hybrid DFT (HSE06) predicts that an interstitial H2 molecule in amorphous In-Zn oxide (In:Zn = 1:1) (remark: a learned potential made the glass; not checked against measurements) has a site-to-site standard deviation of the lowest barrier for splitting H2 into one metal-bonded hydrogen and a hydroxyl group in a single hop (sites beside voids, charge 0) of 0.17 eV and a site-to-site standard deviation of the lowest activation energy for a single H2 hop (sites beside voids, charge 0) of 0.32 eV.
HISS gives an interstitial H2 molecule in amorphous In-Ga-Zn oxide (In:Ga:Zn = 2:2:1) (remark: a learned potential made the glass; not checked against measurements) a site-to-site standard deviation of the lowest activation energy for a single H2 hop (sites beside voids, charge 0) of 0.28 eV and a site-to-site standard deviation of the lowest barrier for splitting H2 into one metal-bonded hydrogen and a hydroxyl group in a single hop (sites beside voids, charge 0) of 0.33 eV.
DD-PBE0 gives the molecular H2 interstitial defect in low-density a-InGaZnO4 (5.53 g/cc) (remark: a learned potential made the glass; not checked against measurements) a site-to-site standard deviation of the lowest activation energy for a single H2 hop (sites beside voids, charge 0) of 0.28 eV and a site-to-site standard deviation of the lowest barrier for splitting H2 into one metal-bonded hydrogen and a hydroxyl group in a single hop (sites beside voids, charge 0) of 0.23 eV.
HSE06 (relaxed in HSE06) gives an interstitial H2 molecule in amorphous In-Ga-Zn oxide (In:Ga:Zn = 3:1:1) (remark: a learned potential made the glass; not checked against measurements) a site-to-site standard deviation of the lowest barrier for splitting H2 into one metal-bonded hydrogen and a hydroxyl group in a single hop (sites beside voids, charge 0) of 0.20 eV and a site-to-site standard deviation of the lowest activation energy for a single H2 hop (sites beside voids, charge 0) of 0.56 eV.
hybrid DFT (HSE06) gives (H2)_i in amorphous In–Ga–Zn–O (In:Ga:Zn = 2:1:3) (remark: a learned potential made the glass; not checked against measurements) a site-to-site standard deviation of the lowest barrier for splitting H2 into one metal-bonded hydrogen and a hydroxyl group in a single hop (sites beside voids, charge 0) of 0.18 eV and a site-to-site standard deviation of the lowest activation energy for a single H2 hop (sites beside voids, charge 0) of 0.37 eV.
DD-PBE0 gives (H2)_i in amorphous In–Ga–Zn–O (In:Ga:Zn = 1:3:2) (remark: a learned potential made the glass; not checked against measurements) a site-to-site standard deviation of the lowest barrier for splitting H2 into one metal-bonded hydrogen and a hydroxyl group in a single hop (sites beside voids, charge 0) of 0.17 eV and a site-to-site standard deviation of the lowest activation energy for a single H2 hop (sites beside voids, charge 0) of 0.29 eV.
HSE06 (relaxed in HSE06) gives amorphous In-Ga-O (In:Ga = 1:2) containing one interstitial H2 molecule (remark: a learned potential made the glass; not checked against measurements) a site-to-site standard deviation of the lowest barrier for splitting H2 into one metal-bonded hydrogen and a hydroxyl group in a single hop (sites beside voids, charge 0) of 0.19 eV and a site-to-site standard deviation of the lowest activation energy for a single H2 hop (sites beside voids, charge 0) of 0.54 eV.
hybrid DFT (HSE06) gives an interstitial H2 molecule in amorphous In-Ga-Zn oxide (In:Ga:Zn = 3:1:2) (remark: a learned potential made the glass; not checked against measurements) a site-to-site standard deviation of the lowest barrier for splitting H2 into one metal-bonded hydrogen and a hydroxyl group in a single hop (sites beside voids, charge 0) of 0.24 eV and a site-to-site standard deviation of the lowest activation energy for a single H2 hop (sites beside voids, charge 0) of 0.46 eV.
DFT (r2SCAN) predicts that (H2)_i in amorphous In–Ga–Zn–O (In:Ga:Zn = 2:1:1) (remark: a learned potential made the glass; not checked against measurements) has a site-to-site standard deviation of the lowest barrier for splitting H2 into one metal-bonded hydrogen and a hydroxyl group in a single hop (sites beside voids, charge 0) of 0.18 eV and a site-to-site standard deviation of the lowest activation energy for a single H2 hop (sites beside voids, charge 0) of 0.32 eV.
HSE06 (relaxed in HSE06) predicts that an interstitial H2 molecule in amorphous In-Ga-Zn oxide (In:Ga:Zn = 3:2:1) (remark: a learned potential made the glass; not checked against measurements) has a site-to-site standard deviation of the lowest barrier for splitting H2 into one metal-bonded hydrogen and a hydroxyl group in a single hop (sites beside voids, charge 0) of 0.16 eV and a site-to-site standard deviation of the lowest activation energy for a single H2 hop (sites beside voids, charge 0) of 0.44 eV.
HISS predicts that a molecule of H2 occupying an interstice of the amorphous Ga2O3 network (remark: a learned potential made the glass; not checked against measurements) has a site-to-site standard deviation of the lowest barrier for splitting H2 into one metal-bonded hydrogen and a hydroxyl group in a single hop (sites beside voids, charge 0) of 0.36 eV and a site-to-site standard deviation of the lowest activation energy for a single H2 hop (sites beside voids, charge 0) of 0.21 eV.